Ti2RuAl3 (space group P63/mmc), neutral Al vacancy, 36-atom cell, from the pure elements; DFT-PBEsol; defect formation energy 2.30 eV
monoclinic RbKAgP (space group P2$_{1}$/m, No. 11), point defect Li$_{\mathrm{i}}$[0], 32-atom supercell, referenced to the pure elements; DFT-r2SCAN (remark: doubtful); defect formation energy 1.50 eV
triclinic ordered Ga$_{0.5}$Al$_{0.5}$As (space group P1, No. 1), point defect V$_{\mathrm{Al}}$[0] (site 2 of 3), 24-atom supercell, referenced to the pure elements; DFT-r2SCAN (remark: doubtful); defect formation energy 4.16 eV
orthorhombic Zr$_{3}$Ni$_{4}$Bi$_{2}$Sb$_{2}$ (space group Fmm2, No. 42), point defect Bi$_{\mathrm{Zr}}$[0] (site 1 of 2), 33-atom supercell, referenced to the pure elements; DFT-r2SCAN; defect formation energy 3.58 eV
cubic HfCrFeAl (space group F$\bar{4}$3m, No. 216), point defect Al$_{\mathrm{Hf}}$[0], 32-atom supercell, referenced to the pure elements; DFT-PBEsol; defect formation energy 0.41 eV
cubic NiAl$_{12}$ (space group Im$\bar{3}$, No. 204), point defect Al$_{\mathrm{Ni}}$[0], in the nickel-rich limit, using a cell of 52 atoms; rev-vdW-DF2 (remark: doubtful: it includes the strain energy of another functional's geometry); defect formation energy 1.72 eV
trigonal Al$_{6}$P$_{2}$As$_{3}$Sb (space group P3m1, No. 156), point defect V$_{\mathrm{Al}}$[0] (site 5 of 6), 48-atom supercell, referenced to the pure elements; MS0 (remark: doubtful: it includes the strain energy of another functional's geometry); defect formation energy 3.91 eV
orthorhombic HfNb$_{2}$TiO$_{8}$ (space group Pmm2, No. 25), point defect V$_{\mathrm{Nb}}$[0] (site 1 of 2), 24-atom supercell, referenced to the pure elements; PET-MAD-S 1.6 (machine-learned potential) (remark: doubtful); defect formation energy 4.37 eV
Hf4SSe7 (space group P3m1), neutral Se vacancy (site 4 of 7), 36-atom cell, from the pure elements; PET-OMat-S+D3(BJ) (machine-learned potential); defect formation energy 3.39 eV
triclinic ZrTi$_{4}$VN$_{6}$ (space group P1, No. 1), point defect Vac$_{\mathrm{Ti}}$[0] (site 4 of 4), 36-atom supercell, referenced to the pure elements; vdW-DF-cx (remark: doubtful: it includes the strain energy of another functional's geometry); defect formation energy 3.07 eV
tetragonal CsCl$_{2}$ (space group I4/mmm, No. 139), point defect H$_{\mathrm{i}}$[0], in the chlorine-rich limit, using a cell of 30 atoms; PET-OMat-S (machine-learned potential); defect formation energy 2.33 eV
rhombohedral MgIn$_{2}$SnO$_{6}$ (space group R3, No. 146), point defect Mg$_{\mathrm{In}}$[0] (site 2 of 2), 40-atom supercell, referenced to the pure elements; DFT-PBEsol; defect formation energy -0.15 eV
Lu2AlNbO7 (space group Cm), neutral O vacancy (site 2 of 5), 33-atom cell, from the pure elements; vdW-DF2 (remark: doubtful: it includes the strain energy of another functional's geometry); defect formation energy 6.90 eV
orthorhombic Zr$_{2}$TiN (space group Immm, No. 71), point defect C$_{\mathrm{i}}$[0], 36-atom supercell, referenced to the pure elements; r²SCAN+SOC; defect formation energy -2.03 eV
trigonal In$_{8}$TeS$_{2}$Se$_{5}$ (space group P3m1, No. 156), point defect V$_{\mathrm{Se}}$[0] (site 5 of 5), 48-atom supercell, referenced to the pure elements; optB88-vdW (remark: doubtful: it includes the strain energy of another functional's geometry); defect formation energy 1.97 eV
tetragonal Sc$_{4}$SbTe$_{3}$ (space group I4/mmm, No. 139), point defect Sc$_{\mathrm{i}}$[0], 32-atom supercell, referenced to the pure elements; DFT (LDA) (remark: doubtful: it includes the strain energy of another functional's geometry); defect formation energy 2.80 eV
hexagonal SrPd$_{6}$Sb$_{4}$ (space group P$\bar{6}$m2, No. 187), point defect Pd$_{\mathrm{Sb}}$[0] (9-fold site), 33-atom supercell, referenced to the pure elements; vdW-DF-cx (remark: doubtful: it includes the strain energy of another functional's geometry); defect formation energy 2.04 eV
cubic HfNi$_{4}$Au (space group F$\bar{4}$3m, No. 216), point defect Au$_{\mathrm{Ni}}$[0], 24-atom supercell, referenced to the pure elements; N12; defect formation energy 0.74 eV
tetragonal TiCo$_{8}$ (space group I4/mmm, No. 139), point defect V$_{\mathrm{Co}}$[0] (next to 11 Co and 1 Ti), in the titanium-rich limit, using a cell of 27 atoms; WC (remark: doubtful: it includes the strain energy of another functional's geometry); defect formation energy 2.23 eV
monoclinic ordered BeCl$_{1.5}$I$_{0.5}$ (space group Cm, No. 8), point defect V$_{\mathrm{Cl}}$[0] (site 1 of 3), 36-atom supercell, referenced to the pure elements; rVV10; defect formation energy 4.32 eV
tetragonal Sc$_{2}$RhIn$_{8}$ (space group P4/mmm, No. 123), point defect V$_{\mathrm{In}}$[0] (site 1 of 3), 33-atom supercell, referenced to the pure elements; DFT-HSE06 (remark: doubtful: it includes the strain energy of another functional's geometry); defect formation energy 0.59 eV
trigonal Hf$_{3}$Ta$_{2}$S$_{3}$Se$_{7}$ (space group P3m1, No. 156), point defect V$_{\mathrm{S}}$[0] (site 1 of 3), 45-atom supercell, referenced to the pure elements; r²SCAN+D3(BJ); defect formation energy 3.18 eV
SiS, point defect S$_{\mathrm{Si}}$[0] in a sheet, in the silicon-rich limit, using a cell of 48 atoms; SOGGA (remark: doubtful: it includes the strain energy of another functional's geometry); defect formation energy 3.30 eV
tetragonal LaRu$_{2}$Zn$_{2}$C (space group P4/mmm, No. 123), point defect V$_{\mathrm{C}}$[0], 24-atom supercell, referenced to the pure elements; DFT-PBEsol; defect formation energy 1.83 eV
KNaHgTe2 (space group I-4m2), neutral K vacancy, 25-atom cell, from the pure elements; r²SCAN+D4; defect formation energy 3.14 eV
tetragonal Ca$_{2}$RhPt$_{3}$Sn$_{4}$ (space group P$\bar{4}$m2, No. 115), point defect V$_{\mathrm{Pt}}$[0] (4-fold site), 30-atom supercell, referenced to the pure elements; DFT-HSE06 (remark: doubtful: it includes the strain energy of another functional's geometry); defect formation energy 1.46 eV
Pd2Se3 (space group R-3c), neutral Se-on-Pd antisite, 30-atom cell, Se-rich; PET-OMat-S (machine-learned potential); defect formation energy 0.78 eV
trigonal Mg$_{3}$Y$_{3}$AuCu$_{2}$ (space group P31m, No. 157), point defect Au$_{\mathrm{Cu}}$[0], 27-atom supercell, referenced to the pure elements; DFT-r2SCAN; defect formation energy -1.66 eV
monoclinic Pb$_{6}$S$_{5}$Te (space group C2/m, No. 12), point defect V$_{\mathrm{S}}$[0] (site 2 of 3), 36-atom supercell, referenced to the pure elements; r²SCAN+rVV10+SOC (remark: doubtful: it includes the strain energy of another functional's geometry); defect formation energy 2.41 eV
tetragonal Nb$_{7}$Au (space group P4/mmm, No. 123), point defect B$_{\mathrm{i}}$[0], in the gold-rich limit, using a cell of 32 atoms; rMS-RPBEl (remark: doubtful: it includes the strain energy of another functional's geometry); defect formation energy 0.57 eV
orthorhombic ScBiFe$_{2}$O$_{6}$ (space group Amm2, No. 38), point defect V$_{\mathrm{O}}$[0] (next to 1 Fe), 30-atom supercell, referenced to the pure elements; DFT-PBEsol (remark: not the ground state); defect formation energy 3.10 eV
GaAl3P2As2 (space group P-4m2), neutral Al-on-Ga antisite, 32-atom cell, from the pure elements; PET-OMat-S+D3(BJ) (machine-learned potential); defect formation energy -0.35 eV